r2SCAN predicts that the point defect F_N in pyrite-type SiN2 (1 in 16) has a substitutional energy of -0.22 eV. BEEF-vdW predicts that the point defect Te_Se in hexagonal SbSeCl in P6_3mc, hexagonal (1 in 18) has a substitutional energy of 0.22 eV. SevenNet-l3i5 (machine-learned potential) gives the point defect Hg_Ga in rhombohedral Ca4Ag2InGa intermetallic in R-3m, rhombohedral (1 in 4) a substitutional energy of -0.27 eV. r2SCAN+SOC predicts that the point defect Sb_As (site 1 of 2) in tetragonal In2Al3PAs4 in I-4m2, tetragonal (1 in 12) (remark: doubtful: it includes the strain energy of another functional's geometry) has a substitutional energy of 0.76 eV. PBEsol predicts that the point defect Au_Zn in hexagonal zirconium zinc indium carbide (Zr4ZnInC2) in P-6m2, hexagonal (1 in 4) has a substitutional energy of -0.75 eV. TM predicts that the point defect Co_Fe in monoclinic zirconium iron silicide (Zr3FeSi3) in C2/m, monoclinic (1 in 6) (remark: doubtful: it includes the strain energy of another functional's geometry) has a substitutional energy of -0.32 eV. r2SCAN gives the point defect F_O (next to 4 Gd) in pyrochlore Gd2Ti2O7 (1 in 28) a substitutional energy of 1.23 eV. HSE06 gives the point defect Cr_V (site 2 of 4) in monoclinic calcium vanadium oxide (CaV4O10) in Pm, monoclinic (1 in 8) (remark: doubtful: it includes the strain energy of another functional's geometry) a substitutional energy of 2.91 eV. LDA predicts that the point defect Nb_Ta in D022 TaAl3 (1 in 9) (remark: doubtful: it includes the strain energy of another functional's geometry) has a substitutional energy of -0.42 eV. MS1 gives As substituting for Se (site 3 of 4) in InGa7Se4S4 in Pm (1 in 8) (remark: doubtful: it includes the strain energy of another functional's geometry) a substitutional energy of 1.68 eV. PBEsol predicts that Pt substituting for Cu (site 3 of 3) in Cu2C3S3 in P-1 (1 in 8) has a substitutional energy of 0.65 eV. r2SCAN+rVV10 gives the point defect Hf_Ba (6-fold site) in trigonal barium cobalt oxide (Ba5Co5O14) in P-3m1, trigonal (1 in 5) a substitutional energy of -2.35 eV. PET-OMat-S (machine-learned potential) gives As substituting for N in Nb2CN in Cmc21 (1 in 8) a substitutional energy of 3.64 eV. HSE06 gives the point defect S_O (site 3 of 4) in monoclinic K2CdP2O7 in C2/c, monoclinic (1 in 14) (remark: doubtful: it includes the strain energy of another functional's geometry) a substitutional energy of 3.41 eV. PBEsol predicts that the point defect Co_Fe (site 1 of 2) in α-FeMoO4 (1 in 4) has a substitutional energy of 0.55 eV. r2SCAN+D3(BJ)-ATM predicts that the point defect Sr_Cd in tetragonal cadmium indium oxide (CdIn2O4) in I4_1/amd, tetragonal (1 in 4) has a substitutional energy of -3.49 eV.